Calculated properties

compound  functional  remark  result
single Ir adatom at a close-packed step on vicinal Pt(100)  transition-state theory on r²SCAN+rVV10  this method missed its lab check on barriers; the adatom is metastable, as it's lower once it enters or rearranges the surface; functionals disagree on its spin  hop-over (roll-over) step-descent rate per path at 25 °C 2.5e-11 s⁻¹; hop-over (roll-over) step-descent rate per path at 100 °C 1e-06 s⁻¹; hop-over (roll-over) step-descent rate per path at 250 °C 0.19 s⁻¹; hop-over (roll-over) step-descent rate per path at 400 °C 160 s⁻¹
single Fe adatom at a close-packed step on vicinal Au(100)  transition-state theory on PBEsol with r²SCAN+rVV10's prefactor  the same calculation in r2SCAN+rVV10 missed its lab check on barriers  hop-over (roll-over) step-descent rate per path at 25 °C 1.7e-10 s⁻¹; hop-over (roll-over) step-descent rate per path at 100 °C 5.5e-06 s⁻¹; hop-over (roll-over) step-descent rate per path at 250 °C 0.79 s⁻¹; hop-over (roll-over) step-descent rate per path at 400 °C 570 s⁻¹
single tin adatom at an A-type step, with its square microfacet, on Cu(111)  transition-state theory on r²SCAN+rVV10  this method missed its lab check on barriers  hop-over (roll-over) step-descent rate per path at 25 °C 1700 s⁻¹; hop-over (roll-over) step-descent rate per path at 100 °C 100000 s⁻¹; hop-over (roll-over) step-descent rate per path at 250 °C 1.1e+07 s⁻¹; hop-over (roll-over) step-descent rate per path at 400 °C 1.4e+08 s⁻¹
single gold adatom at an A-type step, with its square microfacet, on Rh(111)  transition-state theory on RPBE with PBEsol's prefactor  the same calculation in r2SCAN+rVV10 missed its lab check on barriers  hop-over (roll-over) step-descent rate per path at 25 °C 1.8e+09 s⁻¹; hop-over (roll-over) step-descent rate per path at 100 °C 6.6e+09 s⁻¹; hop-over (roll-over) step-descent rate per path at 250 °C 2.9e+10 s⁻¹